Simulation summary

According to r²SCAN ΔSCF on r²SCAN+rVV10 geometries, a C atom (bonded to 3 H and Si; C-Si 1.88 Å; one of 2 alike) of intact adsorbed SiMe3(NMe2) on bare bixbyite In2O3(111) (coverage 0.56 per nm²) (remark: not checked against measurements) has a C 1s core-level shift (CLS) from the C site with 3 H and one Si as nearest neighbors in an isolated DMATMS molecule of 0.20 eV, a C 1s core-level shift in the initial-state approximation, referenced to C bonded to 3 H and Si in gaseous Me3SiNMe2 of 1.08 eV and a final-state component of the C 1s CLS vs C bonded to 3 H and Si in Me3SiNMe2(g) of -0.88 eV.
According to HSE06 ΔSCF on r²SCAN+rVV10 geometries, a C atom (bonded to 3 H and Al; one of 3 alike) of intact adsorbed AlMe3 on β-Si₃N₄(0001) slab terminated by 6.0 OH and 6.0 NH per square nanometer of surface (surface concentration Γ = 0.67 nm⁻²) (remark: not checked against measurements; the surface is metastable, as it has a lower form) has a C 1s XPS chemical shift vs. gas-phase Al(CH3)3 (its C bonded to 3 H and Al) of -0.98 eV.
According to HSE06 ΔSCF on r²SCAN+rVV10 geometries, a C atom (in C2H6N; bonded to 3 H and N; C-N 1.43 Å) of the adsorbed product of the step Hf(NMe2)3* → Hf(NMe2)2* + NMe2* (earlier: Hf(NMe2)4 dissociates at its bond to NMe2) on clean m-ZrO₂(1̄11) (surface concentration Γ = 0.75 nm⁻²) (remark: not checked against measurements; the product may have lower forms) has a C 1s core-level shift (CLS) vs. C bonded to 3 H and N in gas-phase TDMAH, averaged over 8 such atoms of 0.20 eV.
At the r²SCAN ΔSCF on r²SCAN+rVV10 geometries level, a C atom (in C6H18HfN3; bonded to 3 H and N; C-N 1.47 Å; one of 5 alike) of the adsorbed product of the step Hf(NMe2)4 → Hf(NMe2)3* + NMe2* on clean Mo(110) surface (surface concentration Γ = 0.89 nm⁻²) (remark: not checked against measurements; the product may have lower forms) shows a core-level C 1s binding-energy shift (relative to C bonded to 3 H and N in gaseous Hf(NMe2)4, a mean over 8 such atoms, after adding the adsorbate-free surface's work function) of -0.64 eV, an initial-state part of the C 1s shift (relative to C bonded to 3 H and N in gaseous Hf(NMe2)4, a mean over 8 such atoms, after adding the adsorbate-free surface's work function) of 1.90 eV and a final-state (screening) part of the C 1s shift (relative to C bonded to 3 H and N in gaseous Hf(NMe2)4, a mean over 8 such atoms, after adding the adsorbate-free surface's work function) of -2.54 eV.
At the r²SCAN ΔSCF on r²SCAN+rVV10 geometries level, a C atom (bonded to 3 H and Si; one of 3 alike) of intact adsorbed SiMe3(OH) on hydroxyl-covered monoclinic HfO₂(1̄11) with OH densities of 2.3 nm⁻² (terminal) and 2.3 nm⁻² (bridging) (surface concentration Γ = 0.76 nm⁻²) (remark: not checked against measurements) shows a core-level C 1s binding-energy shift (relative to C bonded to 3 H and Si in gaseous SiMe3(OH)) of -0.48 eV, an initial-state part of the C 1s shift (relative to C bonded to 3 H and Si in gaseous SiMe3(OH)) of 0.59 eV and a final-state (screening) part of the C 1s shift (relative to C bonded to 3 H and Si in gaseous SiMe3(OH)) of -1.07 eV.
According to HSE06 ΔSCF on r²SCAN geometries, Be on C's site in 4H-SiC [P63mc] (4H polytype, charge +2, on the C site with 4 Si at 1.89 Å, atom: C with 1 Be at 1.84 Å and 4 Si at 1.89 to 1.93 Å, 1.8 Å from the defect) (remark: such values missed their lab check) has a C 1s binding energy shift with respect to the corresponding site in the pristine bulk of 1.39 eV and a C 1s binding energy minus its site-averaged value in the defect-free lattice of 1.36 eV.
According to PBEsol ΔSCF on r²SCAN+rVV10 geometries, a C atom (bonded to 3 H and N) of intact adsorbed HNEtMe on Al₂O₃(0001) (α phase, clean surface) (surface concentration Γ = 0.73 nm⁻²) (remark: not checked against measurements) has a core-level C 1s binding-energy shift (relative to C bonded to 3 H and N in gaseous HNEtMe) of 0.15 eV.
According to r²SCAN ΔSCF on r²SCAN+rVV10 geometries, a C atom (in a molecule with no bond to the surface; bonded to N and 3 C; one of 2 alike) of intact adsorbed Mo(NtBu)2(NMe2)2 on trimethylsilylated α-cristobalite SiO₂(101) (2.4 OSiMe3/nm², 2.4 OH/nm²) (surface concentration Γ = 0.61 nm⁻²) (remark: not checked against measurements; one of several forms of this termination) has a core-level C 1s binding-energy shift (relative to C bonded to N and 3 C in gaseous Mo(NtBu)2(NMe2)2) of -0.69 eV, an initial-state part of the C 1s shift (relative to C bonded to N and 3 C in gaseous Mo(NtBu)2(NMe2)2) of -0.09 eV and a final-state (screening) part of the C 1s shift (relative to C bonded to N and 3 C in gaseous Mo(NtBu)2(NMe2)2) of -0.60 eV.